r2SCAN meta-GGA gives Fe_Co in Co1 In5 La1 in P4/mmm, tetragonal (1 in 4) (remark: doubtful) a substitution energy of 0.22 eV.

DFT (PBEsol) gives the (100) surface of In5P2As3 in C2 (4.7 Å film) an ionization energy of 4.67 eV.

DFT (PBEsol) predicts that Au1 Co2 Sn1 in Pmmm, orthorhombic (under +1% of biaxial strain in the (100) plane ({110} on the underlying tetragonal axes)) has a density of states within about 0.4 eV of the Fermi level of 1.059 states/eV per atom, a spin polarisation near the Fermi level of -46.30 % and a largest spin moment on one atom of 0.671 μB.

MVS predicts that a (111)-oriented surface of L12 YbIn3 (10.5 Å film) has a work function of 3.89 eV.

r²SCAN+D3(BJ) gives a freestanding sheet of ordered In0.5Ga0.5S0.5Te0.5 in P-3m1, trigonal (3 layers) (remark: doubtful) an ionization energy of 5.20 eV.

HSE06 hybrid DFT predicts that a (100)-oriented film of Pd1 Sn2 Sr1 Zn1 (about 9 Å thick (on the ordered crystal's own axes)) has a work function of 3.99 eV.

r2SCAN meta-GGA predicts that ordered In0.75Al0.25As0.5Sb0.5 in P3m1, trigonal has a lattice constant a of 4.391 Å, a lattice constant c of 14.52 Å, a density of 5.240 g/cm³, a mean distance to the nearest neighbour of 2.648 Å and a shortest distance between two atoms of 2.470 Å.

optB88-vdW gives K2AgVSe4 in Fddd a computed widest gap near the Fermi level of 1.057 eV and a computed gap between filled and empty levels of 1.057 eV.

DFT-LDA predicts that a (11-20)-oriented surface of Al3 Cu2 in P-3m1, trigonal (4.1 Å film) (remark: doubtful: it includes the strain energy of another functional's geometry) has a surface energy of 1.41 J/m2.

r²SCAN+SOC predicts that Pd substituting for Pt (site 2 of 3) in Pt5Cu3 in R-3m (20% Pd) has a density of states within about 0.4 eV of the Fermi level of 0.656 states/eV per atom.

MACE-MPA-0 (machine-learned potential) predicts that ordered Hf2.5Zr0.5Cu5 in I4mm, tetragonal has an energy of formation of -0.12 eV/atom.

vdW-DF-cx predicts that Au4Ag5InSn2 in P3m1 has a density of states within about 0.4 eV of the Fermi level of 0.300 states/eV per atom.

PBEsol+D3(BJ) gives P_S (site 3 of 3) in Ag1 Cs1 S3 Te1 in P21/c, monoclinic (1 in 12) a net spin moment of the cell of 1 μB and a largest spin moment on one atom of 0.443 μB.

r2SCAN meta-GGA predicts that Ag1 F5 Fr1 in C2/m, monoclinic has a lattice constant a of 11.23 Å, a lattice constant b of 4.213 Å, a lattice constant c of 7.017 Å, a density of 5.439 g/cm³, a mean distance to the nearest neighbour of 2.133 Å and a β of the conventional cell of 128.4 °.

HISS predicts that the (001) surface of ZrPdSb in Pnma (7.9 Å film) has a density of states within about 0.2 eV of the Fermi level of 0.506 states/eV per atom.

r²SCAN+D3(BJ) predicts that P substituting for S in Zr3SSe4Te in P3m1 (1 in 4) has a substitution energy of 2.11 eV.

r2SCAN meta-GGA predicts that a Zn-on-B substitution in B1 K2 Li1 O3 in #5 (1 in 4) has a lattice constant a of 8.716 Å, a lattice constant b of 6.259 Å, a lattice constant c of 7.468 Å, a mean distance from the doped site to its 3 nearest neighbours of 1.807 Å and a change in volume per atom of 5.298 %.

mBEEF gives Nb_V in B4 Ca1 V1 in P6/mmm, hexagonal (1 in 4) a density of states within about 0.4 eV of the Fermi level of 0.314 states/eV per atom.

r2SCAN meta-GGA predicts that ordered Mg0.25Zn0.75InAsSe in R3m, rhombohedral has a hole mass (harmonic mean over directions) of 0.149 m_e and an energy of mixing from ZnInAsSe and MgInAsSe in the R3m structure of 2.237 meV/atom.

HISS gives the (100) surface of FeCoZn in I4mm (11.4 Å film) a work function of 3.76 eV.

r2SCAN meta-GGA gives Au_S^0 (3-fold site) in Au1 S4 V2 in Imm2, orthorhombic (35-atom cell) a density of states within about 0.4 eV of the Fermi level of 0.532 states/eV per atom.

r2SCAN meta-GGA predicts that Va_In^0 (14-fold site) in In5 Rh2 in C2/m, monoclinic (28-atom cell, Rh-rich) has a defect formation energy of 0.68 eV.

r2SCAN meta-GGA gives AgPdAu2Sn16 in P2 an energy of formation of 0.01 eV/atom.

r2SCAN meta-GGA predicts that Pd_Co in Co1 Fe2 Sn3 in Cmmm, orthorhombic (1 in 6) has a density of states within about 0.4 eV of the Fermi level of 0.599 states/eV per atom, a spin polarisation near the Fermi level of -29.47 %, a net spin moment of the cell of 38.7 μB and a largest spin moment on one atom of 2.721 μB.